Calculated properties

ZrBa₂STe₂Se [Immm] by B3PW91 => calculated smallest direct gap 1.010 eV
PtSn₂Se₆ [P3̄m1], at the lattice parameters of Sn₂PtS₆ by HSE => calculated smallest direct gap 1.548 eV
Al₆As₅Sb [Pm] by CAM-B3LYP => calculated smallest direct gap 4.355 eV, median energy of the optical transitions 7.864 eV
ordered MoSSe₀.₅Te₀.₅, isolated sheet by HSE12s => calculated smallest direct gap 1.772 eV, hole mass (harmonic mean over directions) 0.554 m_e
ZnB₂GeN₄ [I4̄2m] by HSE => calculated smallest direct gap 4.888 eV
SiC₇ [Cm] by r²SCAN => calculated smallest direct gap 3.265 eV
CsK2Ag3C6 [C2/m] by evGW@r²SCAN => calculated smallest direct gap 5.155 eV
ordered Al₀.₅Ga₀.₅Sb₀.₇₅As₀.₂₅ [P3m1] by SCAN => calculated smallest direct gap 0.227 eV
C₁₁H₂₀N₂O₃ [P1] by M06-2X => calculated smallest direct gap 9.003 eV
2H-BaNiO3 [P63/mmc], -1% biaxial strain in the (11-20) plane by TPSSh => calculated smallest direct gap 2.575 eV
Ag₂SrS₂ [I4₁/amd], under uniaxial strain of +1.5% in the [100] direction by HSE => calculated smallest direct gap 3.115 eV, hole mass (harmonic mean over directions) 0.540 m_e, energy relative to the unstrained cell 0.711 meV/atom, uniaxial stress, positive in tension 0.695 GPa
BeCN₂ [I4̄2d], -0.75% (001) biaxial strain by PBE0 => calculated smallest direct gap 6.637 eV
CdPb₃Se₄ [Amm2], P = 2 GPa by M08-SO => calculated smallest direct gap 2.912 eV, median energy of the optical transitions 5.260 eV
Mg4GeTeSe4 [I4/m] by HSE => calculated smallest direct gap 1.411 eV
Al₂MgTe₄ [I422], P = 4 GPa by HSEsol => calculated smallest direct gap 0.426 eV
ordered Cd₀.₄Hg₀.₂Zn₀.₄Te [I4̄m2], at the lattice parameters of Mg₂HgZn₂Te₅ by GGA-PBEsol => calculated smallest direct gap 0.489 eV
methane [I4̄3m], P = 0.5 GPa by non-SCC DFTB+LJ (tight binding) => calculated smallest direct gap 20.20 eV
C₄₂F₂₈ [P1̄] by HSE06+D3 => calculated smallest direct gap 2.063 eV
AlTlCs₂Cl₆ [Fm3̄m], +1.5% (111) biaxial strain by HSE => calculated smallest direct gap 5.250 eV, hole mass (harmonic mean over directions) 1.244 m_e, energy relative to the unstrained cell 0.874 meV/atom, mean in-plane stress, positive in tension 0.342 GPa
orthorhombic AgCNS by r²SCAN => calculated smallest direct gap 2.739 eV
Rb2KNaCu2As2 [Pm] by GGA-PBEsol => calculated smallest direct gap 1.094 eV
C₁₀H₆Se₂ [P1̄] by DD-r²SCANH => calculated smallest direct gap 4.070 eV
ordered In₀.₅Al₀.₅Te [Cm], under uniaxial strain of +1.5% in the [100] direction by HSE => calculated smallest direct gap 0.997 eV, energy relative to the unstrained cell 0.894 meV/atom, uniaxial stress, positive in tension 0.594 GPa
C8H4I2O2 [C2/c], on the lattice of C8H4Br2O2 by r²SCAN+D3(BJ) => calculated smallest direct gap 3.618 eV